When the reaction N-H* + SiHMe(OEt)2 → N-SiHMe(OEt)* + EtOH (first ligand exchange) on β-Si3N4(0001) terminated with 6.0 NH2 and 6.0 NH groups per nm² (periodic cell with a 1.50 nm² cross section) is calculated with transition-state theory on HSE06-D3(BJ)//r2SCAN+rVV10 with a ωB97M-V cluster correction (remark: r2SCAN+rVV10 missed its lab check on barriers; a higher saddle may lie on the way), the log10 of the rate constant (s⁻¹) for reaction from the adsorbed state at 100 °C is -5.9, the log10 of the rate constant (s⁻¹) for reaction from the adsorbed state at 200 °C is -2.1, the log10 of the rate constant (s⁻¹) for reaction from the adsorbed state at 300 °C is 0.3 and the log10 of the rate constant (s⁻¹) for reaction from the adsorbed state at 400 °C is 2.0. When polar o-HfO2 with 6.25% of the cations replaced by Sc and 1.56% of the O sites left vacant as compensation ((001) film, in-plane biaxial strain 0%, a single quasi-random Hf30Sc2O63 configuration, best (lowest) unconstrained path found for reversing P in 32 f.u.) is calculated with HSE06 on r2SCAN+rVV10 geometries, the calculated bandgap (at the transition state) is 5.30 eV. We ran optB88-vdW//rev-vdW-DF2 on Al(CH3)2Cl on Al/Cu-terminated η2-CuAl(001) (axis setting b < c < a) (remark: the same calculation in rev-vdW-DF2 missed its lab check) and found that its adsorption energy, with more negative values meaning stronger binding is -1.65 eV and its E_f (vs. Al(s), CH4(g), HCl(g), H2(g)) is -1.72 eV. When cyclo[CCCHCCH(O)CH]* → CHCCCHCCHO* on Ir(100) is calculated with optB88-vdW//rev-vdW-DF2 (remark: the same calculation in rev-vdW-DF2 missed its lab check), the E_a from the adsorbed reactant is 0.61 eV. We ran r2SCAN on HSE06 geometries on a nitrogen–silicon defect pair (NO–SiHf) in ordered Hf0.5Zr0.5O2 in Pc, No. 7 (polar orthorhombic phase, Hf and Zr in alternate (001) planes, charge 0, spin 1/2, on the O site with 2 Hf and 1 Zr at a mean 2.11 Å, about C1 symmetry, nucleus: Zr with 6 O at 2.11 to 2.31 Å and 1 N at 2.32 Å, 2.32 Å from the atom with the most spin) (remark: this charge is never the stable one; the isotropic part lacks core polarization; in a test radical the isotropic part was over 25% off the all-electron value) and found that its ⁹¹Zr dipolar hyperfine term T (A∥ = a_iso + 2T) is 0.51 MHz. We ran r2SCAN meta-GGA on Mg in solid solution in Mo2C in Pbcn, No. 60 (rich limits from the elemental reference phases or the onset of spontaneous vacancy formation, neglecting secondary compound phases) (remark: this method missed its lab check) and found that its equilibrium activation energy for diffusion by the Mo vacancy mechanism, relative to its most stable site (Mo-rich limit) is 5.09 eV and its equilibrium E_a for Mo-vacancy-assisted diffusion from the ground-state site, C-rich is 4.84 eV. We ran PBEsol ΔSCF on r2SCAN+rVV10 geometries on a surface Si atom (bonded to 3 Co and 2 Si, and to N of the adsorbate; 0.1 Å above the adsorbate-free surface's top heavy atom) beside intact adsorbed Al(NMe2)3 on CoSi2(111) (bare, Si-Co-Si termination) (θ = 0.91 nm⁻²) (remark: its lab check passed, but had no case like this) and found that its Si 2p3/2 core-level binding energy (CLBE, Fermi-level reference, aligned to one measured peak) is 99.64 eV and its ΔE_B(Si 2p3/2) relative to the substrate line is 0.06 eV. We ran PBE0-D3(BJ) on r2SCAN+rVV10 geometries on the reaction Al-N + NH3 → Al-NH2 + H-N of one molecule with one Al-N bond in Al3O3N in the amorphous state (arithmetic mean across 2 typical bonds) (remark: barely checked against measurements; a learned potential made the glass; probably about 0.2 eV too low, to judge by coupled cluster on molecules; the search is unsure in glasses with a metal; the molecule may have easier ways to react; at some sites the attacked bond doesn't fully break; at some sites it includes a lasting rearrangement of the glass) and found that its E(TS) − E(free molecule) − E(empty glass) is 3.21 eV. When an ordered monolayer of the thiol C12H23F3S (R-SH → RS* + ½ H2, R = 12,12,12-trifluorododecyl) on clean Ni(111) (3.85 × 10¹⁴ molecules/cm², 1 per cell) is calculated with r2SCAN+rVV10 on rev-vdW-DF2 geometries (remark: not checked against measurements; uncertain by about 0.2 μB), the FM slab spin moment difference, coated minus uncoated is -0.2 μB per molecule. We ran r2SCAN meta-GGA on H_O-doped TiO2 anatase (I41/amd) at 3.12% O-site occupancy (1.8×10^21 cm^-3) (periodically repeated neutral dopants, lattice constants fixed at the undoped r2SCAN values) (remark: not checked against measurements) and found that its mean Δa/a_0 (free cell) is -0.028 %, its lattice strain Δc/c₀ at zero stress is -0.491 %, its fractional change in lattice spacing normal to c if the supercell were relaxed is 0.204 %, its linear lattice strain per unit dopant concentration is -0.15 Å^3 and its calculated bandgap shift caused solely by the dopants' lattice strain is -0.027 eV. When an Al atom (in AlCl2; bonded to 2 Cl, and to 2 Pt of the surface) of the adsorbed product of the step AlCl3 → AlCl2* + Cl* on clean Pt(111) (θ = 0.94 nm⁻²) is calculated with r2SCAN on r2SCAN+rVV10 geometries (remark: the program warned about the relaxation's electronic state; the product may have lower forms), the Q_Bader of Al (ground state) is 2.25 e, the Bader charge on Al in the core-hole state, including the charge of the hole is 1.87 e and the core-hole-induced increase in the adsorbate's Bader electron count (overestimates CT) is 1.20. When the recoil ejection of Zn from the surface of bare wurtzite ZnO(10-10) (kick along the outward normal to the Zn atom, which has 4 Zn-O bonds to the surface and lies 0.84 Å below the highest atom, 1.34 nm² cell at 0 K) is calculated with r2SCAN meta-GGA (remark: on a coarse k-mesh that may miss the band edges), the calculated band-gap energy of the slab before the impulse is applied is 1.25 eV. When B bound to the N vacancy in Ti2AlN in P63/mmc, No. 194 is calculated with RPBE on rescaled r2SCAN geometries (remark: not checked against measurements), the log₁₀ c_v for 50% B trapping at 100 °C (c_v in vacancies per host atom) is -38.0, the log₁₀ c_v for 50% B trapping at 400 °C (c_v in vacancies per host atom) is -21.1 and the log₁₀ c_v for 50% B trapping at 800 °C (c_v in vacancies per host atom) is -13.2. We ran HSE06 on r2SCAN geometries on an O atom (bonded to 2 In and 2 Zn; 3.94 Å from the defect) (the higher in coupling of 2 such) at an O vacancy holding two H (charge +2; as one H on metal and a hydroxyl; the missing O was bonded to 2 In and 2 Zn; nearest metals In at 2.1 Å, Zn at 2.1 Å, Zn at 2.4 Å, In at 2.8 Å and Zn at 3.0 Å) in non-crystalline In-Zn oxide of metal composition In:Zn = 1:2 (remark: such values missed their lab check; a learned potential made the glass) and found that its ¹⁷O quadrupole coupling C_Q (eQV_zz/h) is 1.82 MHz. When Cl randomly substituted for Si in NiSi in Pnma, No. 62 (12.0 defects per 100 lattice sites, i.e. 24% of the Si sublattice) is calculated with r2SCAN on PBEsol geometries (remark: a cell changed shape, which a film might not allow), the approximate percentage of the projected density of states at E_F on Ni atoms is 81 %, the approximate percentage of the projected density of states at E_F on Si atoms is 12 % and the approximate percentage of the projected density of states at E_F on Cl atoms is 7 %. When a Cl atom (in Cl3V; bonded to V) of the adsorbed product of the step O-H* + VCl4 → O-VCl3* + HCl on α-cristobalite SiO2(101) surface with 4.9 single silanol groups per nm² (θ = 0.61 nm⁻²) is calculated with HSE06 ΔSCF on r2SCAN+rVV10 geometries (remark: not checked against measurements; the product may have lower forms), the Cl 2p3/2 core-electron binding energy shift (ΔCEBE) relative to Cl bound to H in an isolated HCl molecule is -3.16 eV.